formula	theory	remark	static relative permittivity εr
amorphous N55Si45 at 3.016 g/cm³	r2SCAN	a learned potential made the glass	9.22
amorphous As31Sb7Ge5Se57	r2SCAN	a learned potential made the glass	12.6
melt-quenched amorphous lanthanum scandium titanium zirconium oxide (La0.35Sc0.26Ti0.23Zr0.16O1.695)	r2SCAN	a learned potential made the glass	21.8
amorphous Al51Zr34Ti15 oxide	r2SCAN	a learned potential made the glass	15.5
amorphous Hf80Mg12Sr8 oxynitride with 6% N	r2SCAN	a learned potential made the glass	19.4
melt-quenched amorphous S-Sb-Se-Ge (21 at.% Sb, 13 at.% Se and 12 at.% Ge, balance S)	r2SCAN	a learned potential made the glass	15.1
amorphous Si63B19P10La8 oxide	r2SCAN	a learned potential made the glass	4.85
amorphous Sb11Ge10Se79	r2SCAN	a learned potential made the glass	12.9
melt-quenched amorphous Te-As-Ge (32 at.% As and 24 at.% Ge, balance Te)	r2SCAN	a learned potential made the glass	20.3
amorphous Si95Zr5 oxynitride with 25% N	r2SCAN	a learned potential made the glass	5.23
melt-quenched amorphous silicon barium oxide (Si0.73Ba0.27O1.73)	r2SCAN	a learned potential made the glass	7.29
melt-quenched amorphous Si31Mg9.9B2.2O20.5N36.4	r2SCAN	a learned potential made the glass	8.30